## amorphous SiO2 with 4.1 OH per nm², carrying the product of O-H* + MoCp2H2 → O-MoH(C5H5)2* + H2, reaction MoH(C5H5)2* + H2 → MoH2(C5H5)* + CpH, surface cell area 1.45 nm²
rev-vdW-DF2//r²SCAN+rVV10 results
remark: not checked against measurements; from a constrained structure, not a true saddle; one patch of a glass that a learned potential made; the precursor's own reaction is doubtful; the slab has a lower form
activation barrier (from the adsorbed state): 1.86 eV
transition-state energy (relative to the separated reactants): 1.72 eV

## Si(110), with one H on each top Si atom, etch step (*Si)SiF3 + HF(g) → *SiH + SiF4(g) (HF breaking the last Si-Si back bond; once the site has reacted with 2 HF), 1.25 nm² cell
r²SCAN+rVV10 results
remark: this method missed its lab check on barriers
activation barrier (from the adsorbed state): 1.54 eV
transition-state energy (relative to the separated reactants): 1.31 eV

## otherwise H-terminated GaN(0001) with one In atom substituted at the nearest equivalent top-layer site not bonded to the reaction site, reaction CH3* + H* → CH4(g) (recombinative desorption) at two neighbouring top atoms (Ga-CH3 and Ga-H), θ_H = 0.75 ML, cell area 1.05 nm²
HSE06-D3(BJ)//r²SCAN+rVV10 results
remark: r2SCAN+rVV10 missed its lab check on barriers
activation barrier: 2.64 eV
reverse barrier (from the adsorbed products): 0.55 eV

## Si(001)-2×1 with H background coverage around the reaction site and one Ge surface atom at the nearest like site not bonded to that site, reaction SiH2Cl2(g) → SiH2Cl* + Cl* (dissociative adsorption) at the two atoms of one dimer (bare Si and bare Si), 2.36 nm² supercell
HSE06-D3(BJ)//r²SCAN+rVV10 with a ωB97M-V cluster correction results
remark: r2SCAN+rVV10 missed its lab check on barriers
activation barrier (from the adsorbed state): 0.10 eV
transition-state energy (relative to the separated reactants): -0.43 eV
reverse barrier: 1.98 eV
overall barrier (largest rise from any state to a later one): 0.10 eV